DFT results

wurtzite AlSb (space group P63mc), -2.4% biaxial strain in the (0001) plane
functional: PBE
strain component in the direction normal to (0001): 1.130 %

FePtNi6 (space group Cmcm)
functional: PBEsol
cell volume per atom: 11.2 Å^3/atom

monoclinic Cs4AgF5 (space group No. 12)
functional: PBE
cell volume per atom: 29.7 Å^3/atom

Ni3Cu3Sn2 (space group Pmm2)
functional: PET-OMat-S (machine-learned potential)
frequency of the lowest Γ-point optical mode (negative values denote imaginary frequencies): 93.90 cm-1

tetragonal AuNiVF6 (space group No. 102)
functional: PBE+U
lattice parameter along the a axis: 5.034 Å
c lattice constant: 9.828 Å

monoclinic CuGaW2O8 (space group No. 15), biaxially strained by -1% in the (100) plane
functional: PBE0
calculated electronic band gap: 2.45 eV

tetragonal HfO2 (space group No. 137), +2.4% [001] uniaxial strain, lateral dimensions fixed
functional: MACE-MPA-0+D3(BJ) (machine-learned potential)
strain energy per atom: 5.377 meV per atom
uniaxial normal stress (compression negative): 6.144 GPa

cubic BaZrO3 (space group No. 221)
functional: r2SCAN
calculated electronic band gap: 3.80 eV
experiment: band gap 5.3 eV (cubic perovskite)

orthorhombic Ir2ClBr5 (space group No. 38)
functional: PBE+D3(BJ)
E_form: -0.42 eV per atom

tetragonal CsRbAg2F6 (space group No. 123), ordered P4/mmm structure with 33% unlike-atom pairs
functional: MACE-MPA-0 (machine-learned potential)
cell volume per atom: 18.0 Å^3/atom

delafossite AuAlO2 (space group No. 166)
functional: SevenNet-0 (machine-learned potential)
G_VRH: 57.28 GPa
polycrystalline Young's modulus (Hill): 155.2 GPa
stiffness matrix element C11: 255.3 GPa
stiffness matrix element C12: 93.43 GPa
stiffness matrix element C13: 126.7 GPa
stiffness matrix element C33: 475.2 GPa

orthorhombic Ta2W3CN4 (space group No. 38), uniaxial [001] strain of -0.5%
functional: PBEsol
lattice parameter along the a axis: 2.855 Å
lattice parameter b: 2.896 Å
c lattice constant: 24.93 Å
volumetric mass density: 15.81 g/cm^3
mean distance to the closest neighbouring atom: 2.188 Å
shortest C–neighbor distance in the first coordination shell: 2.194 Å

Ruddlesden-Popper Sr2HfO4 (space group I4/mmm)
functional: HSE06@PBE
calculated electronic band gap: 5.52 eV

cubic CdTe, uniaxial [111] strain of -0.5%
functional: PBE+D3(BJ)
calculated minimum vertical band gap: 0.675 eV
experiment: unstrained CdTe (F-43m): band gap 1.44 eV (298 K)

hexagonal HoV6Ge4Si2 (space group No. 191)
functional: PBE
lattice parameter along the a axis: 5.213 Å
c lattice constant: 8.425 Å

GaAlAsSb (space group P3m1)
functional: PBE
lattice parameter along the a axis: 4.211 Å
c lattice constant: 6.951 Å
volumetric mass density: 4.564 g/cm^3
mean distance to the closest neighbouring atom: 2.549 Å